DFT results

dried amorphous SiO2, with strained, exposed Si and 1.4 free OH per nm², Cl atom (bonded to Ta; one of 5 alike) of intact adsorbed TaCl5, coverage 0.69 per nm² / r2SCAN ΔSCF on r2SCAN+rVV10 geometries (remark: its lab check passed, but had no case like this; one small patch, and a learned potential made the glass; the surface is metastable, as it has a lower form; at best metastable, as a reacted form is lower; a bond of the surface opens) / Cl 2p3/2 core ionization energy (relative to the vacuum level of the surface with no adsorbate, calibrated using one experimental peak): 203.15 eV
uncovered (0001) face of ruthenium, Cl atom (bonded to 3 Ru of the surface) of the adsorbed product of the step TaCl5 → TaCl4* + Cl*, θ = 0.99 nm⁻² / PBEsol ΔSCF on r2SCAN+rVV10 geometries (remark: its lab check passed, but had no case like this; the product may have lower forms) / binding energy of the Cl 2p3/2 photoemission line (zero at the Fermi level, calibrated using one measured line): 198.97 eV
pristine (0001) facet of α-phase Al2O3, Cl atom (in Cl3Ge; bonded to Ge; one of 2 alike) of reacted GeCl4 (split into Cl3Ge (on Al and O) and Cl (on Al)), θ = 0.73 nm⁻² / HSE06 ΔSCF on r2SCAN+rVV10 geometries (remark: its lab check passed, but had no case like this; other products may be lower) / Cl 2p3/2 core ionization energy (relative to the vacuum level of the surface with no adsorbate, calibrated using one experimental peak): 205.05 eV
pristine monoclinic HfO2(-111), Cl atom (bonded to 2 Hf of the surface) of reacted SiCl4 (split into Cl3Si (on Hf and O) and Cl (on Hf)), θ = 0.76 nm⁻² / r2SCAN ΔSCF on r2SCAN+rVV10 geometries (remark: its lab check passed, but had no case like this; other products may be lower) / Cl 2p3/2 core ionization energy (relative to the vacuum level of the surface with no adsorbate, calibrated using one experimental peak): 203.48 eV
uncovered (110) face of molybdenum, Cl atom (in BCl; bonded to B) of reacted BCl3 (split into BCl (on Mo) and 2 × Cl (on Mo)), θ = 0.89 nm⁻² / r2SCAN ΔSCF on r2SCAN+rVV10 geometries (remark: its lab check passed, but had no case like this; other products may be lower) / binding energy of the Cl 2p3/2 photoemission line (zero at the Fermi level, calibrated using one measured line): 198.63 eV